First-principles data

interstitial H near the interface of HfO2 on In-terminated InAs(001), 1.3 Å into the InAs from interface 1, the upper cation-terminated (001) face of InAs against HfO2, bonded to 1 O at charge +1, bonded to 1 O at charge -1, Fermi level at the VBM of InAs, against H2 molecules by DFT (r2SCAN) (remark: one site in one model; its depth differs with its charge; not checked against measurements) → defect formation energy E_f for q = +1 -0.95 eV
adsorbed CH₂CH on Al/Ru-terminated RuAl(110) by r2SCAN+rVV10//rev-vdW-DF2 (remark: the same calculation in rev-vdW-DF2 missed its lab check; some starts fell apart, so it may be short-lived; the slab's lower magnetic state isn't used) → formation energy w.r.t. CH₄(g) + H₂(g) 1.56 eV
CH₂ adsorbed on Si-terminated CoSi₂(111) precovered with 2.7 Co per nm², cell cross-section 1.12 nm^2 by r2SCAN+rVV10//rev-vdW-DF2 (remark: the same calculation in rev-vdW-DF2 missed its lab check on clean surfaces; may include the slab's own magnetism) → formation energy w.r.t. CH₄(g) + H₂(g) 0.96 eV, ΔE_ads relative to the clean surface (positive = weaker adsorption) 0.20 eV
adsorbed SiH₃SiHSiH₃ on Si/Ti-terminated Ti₅Si₃(0001) by RPBE//rev-vdW-DF2 (remark: the same calculation in rev-vdW-DF2 missed its lab check; the program warned about an electronic state) → formation energy w.r.t. SiH₄(g) + H₂(g) -1.51 eV
O vacancy in the vicinity of the a-SiO₂/a-Y₂O₃ interface, 5.3 Å from interface 1 on the amorphous Y₂O₃ side, bonded to 3 Y atoms, EF at the valence-band top of amorphous Y₂O₃, relative to molecular O₂ by HISS (remark: one site in one model; not checked against measurements) → defect formation energy E_f for q = +1 1.93 eV, defect formation energy E_f for q = 0 6.61 eV
vanadium(III) nitride (P6̄m2), Va_N⁰ center by optB86b-vdW on r2SCAN geometries (remark: not checked against measurements; may not be converged with the cell's size) → E_f (N₂ reference) 3.89 eV
H interstitial near the a-SiO₂/β-Ga₂O₃(010) interface, 2.1 Å into the β-Ga2O3 from interface 2, bonded to 1 O at charge +1, bonded to 1 O at charge -1, Fermi level at the VBM of β-Ga2O3, against H2 molecules by hybrid DFT (HSE06) (remark: one site in one model; the H stays a proton, with its electrons on the stack's own atoms; not checked against measurements) → defect formation energy E_f for q = -1 4.53 eV
RhCl adsorbed on Rh(211) precovered with 3.7 P per nm², 1.07 nm² cell by RPBE//rev-vdW-DF2 (remark: the same calculation in rev-vdW-DF2 missed its lab check on clean surfaces) → formation energy referenced to solid Rh and gas-phase HCl and H₂ -0.31 eV, ΔE_ads relative to the clean surface (positive = weaker adsorption) 0.46 eV
NH2NH adsorbed on Ru(0001) precovered with 5.9 Cl per nm², 1.02 nm² cell by RPBE//rev-vdW-DF2 (remark: the same calculation in rev-vdW-DF2 missed its lab check on clean surfaces) → formation energy w.r.t. NH₃(g) + H₂(g) 1.52 eV, ΔE_ads relative to the clean surface (positive = weaker adsorption) 0.44 eV
SiH₃SiH₂ on Si-terminated Mo₃Si(110) with 14.8 preadsorbed Si atoms per nm², cell cross-section 1.35 nm^2 by rev-vdW-DF2 (remark: this method missed its lab check on clean surfaces; the layer has a lower arrangement that the search missed) → formation energy w.r.t. SiH₄(g) + H₂(g) -0.68 eV
Ga vacancy near the interface between SiO₂ and GaN(11̄00), 0.6 Å into the GaN from interface 2, at a site bonded to 3 N + 1 O, Fermi level at the VBM of GaN, against α-Ga by hybrid DFT (HSE06) (remark: one site in one model; includes a wider rearrangement of the stack; not converged with the cell's size; a hybrid's energy for a metal is a doubtful reference; not checked against measurements) → defect formation energy E_f for q = +3 1.29 eV, defect formation energy E_f for q = 0 5.50 eV, defect formation energy E_f for q = -1 8.87 eV
substitutional Ti on an Hf site near the amorphous HfO₂/amorphous InGaZn₄O₇ interface, a-HfO₂, 0.7 Å from interface 1, 5-fold O-coordinated site, EF = VBM of a-InGaZn₄O₇, μ referenced to hcp Ti and hcp Hf by HISS (remark: one site in one model; a hybrid's energy for a metal is a doubtful reference; not checked against measurements) → defect formation energy E_f for q = 0 0.78 eV